First-principles data

formula	symmetry	system	method	remark	result
SnGeSe4	-	two-dimensional structure, isotropic in-plane strain of -2.4%	SCAN	doubtful: the gap is so narrow that the bands may be inverted	conduction-band effective mass 0.36 mₑ
Hf2CaBaO6	Pm	-	DFT (LDA)	doubtful: it includes the strain energy of another functional's geometry	E_f -3.72 eV atom⁻¹
PbZnS2	R-3m	-	DFT (PBE)	doubtful: the gap is so narrow that the bands may be inverted	hole effective mass (harmonic mean over directions) 0.299 mₑ
FeMn	Pm-3m	[111] axis strained uniaxially by +3%	MACE-MPA-0 (machine-learned potential)	-	volume 11.4 Å3/atom
Al3Ni2Ti	P-3m1	-	DFT (PBE)	-	volume 14.0 Å3/atom
TaAlBa2O6	P4/mmm	biaxial ε∥ = -2%, (001) plane	DFT (PBEsol)	doubtful	hole effective mass (harmonic mean over directions) 1.380 mₑ
TiSi3O8	P3	-	DFT (PBEsol)	-	computed band gap 4.32 eV
ReSTe	P-6m2	-	DFT (r2SCAN)	-	computed band gap 0.00 eV
GaInSb2	Cm	56% unlike-species pairs, Cm ordering	DFT (LDA)	-	E_f -0.09 eV atom⁻¹
ZrHf3S4Se4	P3m1	(0001) biaxial strain, ε∥ = +2.4%, ε⊥ = 0	HSE06@PBE	-	computed band gap 1.60 eV
ZnMgO2	P3m1	-	MACE-MPA-0 (machine-learned potential)	-	shear modulus (VRH average) 43.37 GPa; VRH-averaged elastic modulus E 116.7 GPa; energy relative to the R3m phase -9.99 meV atom⁻¹
Pd3Ge2	P-6m2	-	PET-OMat-S (machine-learned potential)	-	E_f -0.33 eV atom⁻¹